DFT results

Compound, Symmetry, System, Method, Remark, Result, measured
4H-Cu, P63/mmc, "Zn substituting for Cu (site 1 of 2), 2.78% Zn", PBE, -, a 2.567 angstrom; unit cell dimension c 8.438 angstrom; average bond length at the dopant site (12 nearest neighbors) 2.586 angstrom; volumetric strain based on volume per atom 0.321 %, -
CdZnS2, P3m1, "N substituting for S (next to 3 Cd and 1 Zn), 12.5% N", PBE, doubtful, total magnetic moment per cell 0.194 μB; largest on-site spin moment 0.065 μB, -
GeSb2Se4, R3m, -, AM05, doubtful: it includes the strain energy of another functional's geometry, formation energy -0.2 eV atom⁻¹, -
α-quartz SiO2, P3221, "(0001) surface, 9.1 Å film", PBEsol, -, VBM depth below vacuum 8.4 eV, SiO2 (amorphous): ionisation energy = 9.4 eV
HfTiO4, I-4m2, "(100) surface, 5.8 Å film", r2SCAN, doubtful: it includes the strain energy of another functional's geometry, surface formation energy 1.0 J m⁻², -
Co3Ni2, "C2/m, #12", "(001) facet, thickness t = 3.9 Å", MEAM (force field), -, surface formation energy 2.2 J m⁻², -
HfSSe, Cm, -, PBE+D3(BJ), -, a 13.44 angstrom; lattice parameter b 3.658 angstrom; unit cell dimension c 8.726 angstrom; density ρ 6.978 g/cm³; average nearest-neighbor distance 2.569 angstrom; β (conventional cell) 105.5 °, -
NaGeI3, "P21/m, #11", "sheet, 1 layer thick", optB86b-vdW, -, electron affinity χ 3.3 eV, -
ordered InP0.5Sb0.5, "P-4m2, #115", "P_In^{0} center (next to 4 P), 32-atom cell, μi = μi(pure element)", r2SCAN, doubtful: it includes the strain energy of another functional's geometry, E_f 2.5 eV, -
BiInSe2Te, "R3m, #160", "sheet, 1 layer thick", PBE+D3(BJ), -, cleaving energy 0.4 J m⁻², -
FeCoNi2, "P4mm, #99", "(110) facet, thickness t = 6.9 Å", PET-OMat-S (machine-learned potential), -, surface formation energy 2.5 J m⁻², -
diamond cubic Si, Fd-3m, "(111) surface, 12.6 Å film, hydrogen-capped", PET-MAD-S 1.6 (machine-learned potential), -, E_surf with the bulk solid and H2 molecules as reference states 0.205 J m⁻², -
TaNbC2, R-3m, "W substituting for Nb, 1 in 7", PBEsol, -, "near-Fermi-level density of states (DOS, window half-width ≈ 0.4 eV) 0.352 states/eV per atom", -
WTiMo2Te8, "Pm, #6", -, PBE+D3(BJ), -, formation energy -0.3 eV atom⁻¹, -
TiNbCo4, F-43m, "neutral Nb-on-Co antisite, 24-atom cell, from the pure elements", MACE-MPA-0 (machine-learned potential), -, E_f 0.9 eV, -
VW2N3, "Amm2, #38", "Va_N^{0} center (next to 6 W), 30 atoms/cell", r2SCAN, -, "near-Fermi-level density of states (DOS, window half-width ≈ 0.4 eV) 0.370 states/eV per atom", -